Task: estimate the r²SCAN+rVV10 result for Al4V2O9 (P-3c1).
Answer: mass per unit volume 4.35 g/cm3, ΔE vs. competing phases 52 meV/atom and energy of cohesion 6.46 eV per atom

Task: estimate the r²SCAN result for MnPd6Zn5 (Cmmm).
Answer: mass per unit volume 10.02 g/cm3, ΔE vs. competing phases 7 meV/atom, energy of cohesion 3.51 eV per atom and electronic density of states at the Fermi level N(EF) 0.20 per eV per atom

Q: What does r²SCAN give for MgHfN2 (R-3m)?
A: The mass per unit volume is 8.55 g/cm3, the ΔE vs. competing phases is 13 meV/atom and the energy of cohesion is 6.08 eV per atom.

Task: estimate the r²SCAN result for ZnPdF6 (R-3).
Answer: mass per unit volume 4.91 g/cm3, ΔE vs. competing phases -79 meV/atom and energy of cohesion 3.26 eV per atom
As measured, it has a density of 4.9 g/cm³ (LiSbF6 type, X-ray).

Task: estimate the r²SCAN+U result for FeOBr (Pmmn).
Answer: mass per unit volume 4.47 g/cm3 and ΔE vs. competing phases 11 meV/atom

Task: estimate the r²SCAN+U result for Cu7V6O19 (P-1).
Answer: mass per unit volume 5.11 g/cm3 and ΔE vs. competing phases 0 meV/atom

Task: estimate the r²SCAN result for Na3ScF6 (P21/c).
Answer: mass per unit volume 2.96 g/cm3, ΔE vs. competing phases -19 meV/atom and energy of cohesion 4.77 eV per atom
Experimentally, it has a density of 2.87 g/cm³ (β, X-ray density, X-ray diffraction).

Task: estimate the r²SCAN result for Ba2UAs3 (C2/m).
Answer: mass per unit volume 6.35 g/cm3, ΔE vs. competing phases 12 meV/atom and energy of cohesion 4.30 eV per atom